First-principles data

- Ta (tantalum metal) (Im$\bar{3}$m), suspended (110)-oriented film, 0.7 nm in thickness,, 3 atomic planes, ordered array of 6.5 N adatoms per nm² on the upper surface, at 300 K, current flow in the [001] direction: PBEsol + non-self-consistent spin-orbit coupling on rescaled r2SCAN geometries (remark: not checked against measurements) ballistic electrical conductance per unit transverse length 9.49 G₀/nm, conductance per unit cross-section in the ballistic limit 1.06 ×10¹⁵ S/m², (G$_{bal}$/A)/(G$_{bal}$/A)_bulk 0.567, relative conductivity σ/σ$_{bulk}$ (constant-τ approximation, same τ for both) 0.426, ballistic conductance ratio G/G$_{clean}$ (same crystallographic direction) 0.582
- Nb (Im-3m), free-standing 0.7 nm thick (110) film, 3 atomic layers, 300 K, current along [001]: r2SCAN (remark: not checked against measurements) ballistic electrical conductance per unit transverse length 15.4 G₀/nm, conductance per unit cross-section in the ballistic limit 1.69 ×10¹⁵ S/m², (G$_{bal}$/A)/(G$_{bal}$/A)_bulk 0.886, relative conductivity σ/σ$_{bulk}$ (constant-τ approximation, same τ for both) 0.900
- AlIr (Pm$\bar{3}$m), suspended (110)-oriented film, 0.42 nm in thickness,, 2 atomic layers thick, [1$\bar{1}$0] transport direction, T = 300 K: PBEsol + non-self-consistent spin-orbit coupling on rescaled r2SCAN geometries (remark: not checked against measurements) ballistic electrical conductance per unit transverse length 6.21 G₀/nm, conductance per unit cross-section in the ballistic limit 1.14 ×10¹⁵ S/m², (G$_{bal}$/A)/(G$_{bal}$/A)_bulk 3.71, relative conductivity σ/σ$_{bulk}$ (constant-τ approximation, same τ for both) 2.48
- TaAs (tantalum arsenide) (I4$_{1}$md), suspended (001)-oriented film, 1.17 nm in thickness,, non-symmetric slab, 8 layers of atoms with tantalum topmost, at 300 K, current parallel to the less resistive <100> axis in the film plane: RPBE on rescaled r2SCAN geometries (remark: not checked against measurements; a lower magnetic state may have been missed) ballistic electrical conductance per unit transverse length 5.11 G₀/nm, conductance per unit cross-section in the ballistic limit 0.335 ×10¹⁵ S/m², (G$_{bal}$/A)/(G$_{bal}$/A)_bulk 8.27, relative conductivity σ/σ$_{bulk}$ (constant-τ approximation, same τ for both) 5.29, relative contribution of the majority spin channel to the total ballistic conductance 50 %
- TaN (tantalum mononitride) (P$\bar{6}$m2), suspended (11$\bar{2}$0)-oriented film, 0.44 nm in thickness,, 3 atomic layers thick, [1$\bar{1}$00] transport direction, T = 300 K: r2SCAN (remark: not checked against measurements; magnetic here, unlike the bulk, perhaps spuriously) ballistic conductance per width G/W at -0.2 eV relative to the Fermi level 2.83 G₀/nm, ballistic conductance per width G/W at -0.1 eV relative to the Fermi level 2.96 G₀/nm, ballistic conductance per width G/W at +0.1 eV relative to the Fermi level 2.91 G₀/nm, ballistic conductance per width G/W at +0.2 eV relative to the Fermi level 3.48 G₀/nm
- Ir (iridium) (Fm$\bar{3}$m), suspended (111)-oriented film, 1.78 nm in thickness,, 8 atomic layers thick, [10$\bar{1}$] transport direction, T = 300 K: PBEsol + non-self-consistent spin-orbit coupling on rescaled r2SCAN geometries (remark: not checked against measurements) ballistic conductance per width G/W at -0.2 eV relative to the Fermi level 39.1 G₀/nm, ballistic conductance per width G/W at -0.1 eV relative to the Fermi level 39.2 G₀/nm, ballistic conductance per width G/W at +0.1 eV relative to the Fermi level 36.1 G₀/nm, ballistic conductance per width G/W at +0.2 eV relative to the Fermi level 36.1 G₀/nm
- RuSi (ruthenium monosilicide) (Pm$\bar{3}$m), suspended (111)-oriented film, 0.42 nm in thickness,, thickness 5 atomic layers, two Si-terminated surfaces, T = 300 K, I ∥ [1$\bar{2}$1]: RPBE on rescaled r2SCAN geometries (remark: not checked against measurements) ballistic conductance per width G/W at -0.2 eV relative to the Fermi level 3.89 G₀/nm, ballistic conductance per width G/W at -0.1 eV relative to the Fermi level 4.18 G₀/nm, ballistic conductance per width G/W at +0.1 eV relative to the Fermi level 5.20 G₀/nm, ballistic conductance per width G/W at +0.2 eV relative to the Fermi level 4.34 G₀/nm
- NiAl (nickel monoaluminide) (Pm$\bar{3}$m), suspended (110)-oriented film, 3.04 nm in thickness,, 15 atomic planes, ordered array of 8.6 N adatoms per nm² on the upper surface, at 300 K, current flow in the [001] direction: RPBE on rescaled r2SCAN geometries (remark: not checked against measurements) ballistic conductance per width G/W at -0.2 eV relative to the Fermi level 32.8 G₀/nm, ballistic conductance per width G/W at -0.1 eV relative to the Fermi level 33.2 G₀/nm, ballistic conductance per width G/W at +0.1 eV relative to the Fermi level 30.7 G₀/nm, ballistic conductance per width G/W at +0.2 eV relative to the Fermi level 29.4 G₀/nm
- MoSi$_{2}$ (molybdenum disilicide) (I4/mmm), suspended (001)-oriented film, 3.13 nm in thickness,, 24-atomic-layer slab, both surfaces Si-terminated, unrelaxed spacing of 1.29 Å to the subsurface Mo layer, T = 300 K, transport along [110]: RPBE on rescaled r2SCAN geometries (remark: not checked against measurements) ballistic electrical conductance per unit transverse length 7.19 G₀/nm, conductance per unit cross-section in the ballistic limit 0.177 ×10¹⁵ S/m², (G$_{bal}$/A)/(G$_{bal}$/A)_bulk 1.52, relative conductivity σ/σ$_{bulk}$ (constant-τ approximation, same τ for both) 1.33
- NiSi$_{2}$ (nickel disilicide) (Fm$\bar{3}$m), suspended (111)-oriented film, 0.62 nm in thickness,, 6 atomic layers thick, terminated on each side by Si 0.78 Å above the next Ni plane before relaxation, ordered top-side H adsorption at 8×10¹⁴ atoms/cm², [10$\bar{1}$] transport at 300 K: r2SCAN (remark: not checked against measurements; magnetic here, unlike the bulk, perhaps spuriously) ballistic conductance per width G/W at -0.2 eV relative to the Fermi level 5.34 G₀/nm, ballistic conductance per width G/W at -0.1 eV relative to the Fermi level 4.60 G₀/nm, ballistic conductance per width G/W at +0.1 eV relative to the Fermi level 4.28 G₀/nm, ballistic conductance per width G/W at +0.2 eV relative to the Fermi level 3.88 G₀/nm
- TiSi$_{2}$ (titanium disilicide) (Fddd), suspended (001)-oriented film, 1.07 nm in thickness,, a < b < c setting, 5 atomic layers thick, ordered H adlayer on the top surface at 5.1 atoms/nm², T = 300 K, transport along [100]: PBEsol on rescaled r2SCAN geometries (remark: not checked against measurements) ballistic conductance per width G/W at -0.2 eV relative to the Fermi level 7.06 G₀/nm, ballistic conductance per width G/W at -0.1 eV relative to the Fermi level 6.64 G₀/nm, ballistic conductance per width G/W at +0.1 eV relative to the Fermi level 5.92 G₀/nm, ballistic conductance per width G/W at +0.2 eV relative to the Fermi level 7.22 G₀/nm
- TiSi (titanium monosilicide) (Pnma), suspended (001)-oriented film, 1.25 nm in thickness,, 20 atomic planes, Si/Ti termination top and bottom, bulk-truncated distance to the next Si/Ti layer 1.13 Å, 300 K, I ∥ [100]: RPBE on rescaled r2SCAN geometries (remark: not checked against measurements) ballistic conductance per width G/W at -0.2 eV relative to the Fermi level 4.23 G₀/nm, ballistic conductance per width G/W at -0.1 eV relative to the Fermi level 3.09 G₀/nm, ballistic conductance per width G/W at +0.1 eV relative to the Fermi level 3.71 G₀/nm, ballistic conductance per width G/W at +0.2 eV relative to the Fermi level 3.66 G₀/nm
- NbAs (I41md), free-standing 1.77 nm thick (001) film, 12 atomic layers, unlike faces with the top one Nb-terminated, with 8.3 F atoms/nm² adsorbed in an ordered layer on the top face, 300 K, current along the more conductive in-plane <100> axis: PBEsol on rescaled r2SCAN geometries (remark: not checked against measurements) ballistic electrical conductance per unit transverse length 8.14 G₀/nm, conductance per unit cross-section in the ballistic limit 0.360 ×10¹⁵ S/m², (G$_{bal}$/A)/(G$_{bal}$/A)_bulk 6.62, relative conductivity σ/σ$_{bulk}$ (constant-τ approximation, same τ for both) 5.13, ballistic conductance ratio G/G$_{clean}$ (same crystallographic direction) 1.06
- PtSi (platinum silicide) (Pnma), suspended (100)-oriented film, 0.84 nm in thickness,, 12-atomic-layer slab, both surfaces Si-terminated, unrelaxed spacing of 0.96 Å to the subsurface Pt layer, T = 300 K, transport along [010]: PBEsol on rescaled r2SCAN geometries (remark: not checked against measurements) ballistic electrical conductance per unit transverse length 5.71 G₀/nm, conductance per unit cross-section in the ballistic limit 0.527 ×10¹⁵ S/m², (G$_{bal}$/A)/(G$_{bal}$/A)_bulk 1.21, relative conductivity σ/σ$_{bulk}$ (constant-τ approximation, same τ for both) 1.24
- Co (P63/mmc), free-standing 1.19 nm thick (0001) film, 6 atomic layers, 300 K, current along [11-20]: RPBE on rescaled PBEsol geometries (remark: not checked against measurements; a lower magnetic state may have been missed) ballistic conductance per width G/W at -0.2 eV relative to the Fermi level 16.5 G₀/nm, ballistic conductance per width G/W at -0.1 eV relative to the Fermi level 16.0 G₀/nm, ballistic conductance per width G/W at +0.1 eV relative to the Fermi level 19.1 G₀/nm, ballistic conductance per width G/W at +0.2 eV relative to the Fermi level 19.7 G₀/nm
- TiN (titanium mononitride) (Fm$\bar{3}$m), suspended (110)-oriented film, 2.99 nm in thickness,, 20 atomic layers thick, [1$\bar{1}$0] transport direction, T = 300 K: PBEsol on rescaled r2SCAN geometries (remark: not checked against measurements) ballistic electrical conductance per unit transverse length 32.9 G₀/nm, conductance per unit cross-section in the ballistic limit 0.858 ×10¹⁵ S/m², (G$_{bal}$/A)/(G$_{bal}$/A)_bulk 0.677, relative conductivity σ/σ$_{bulk}$ (constant-τ approximation, same τ for both) 0.484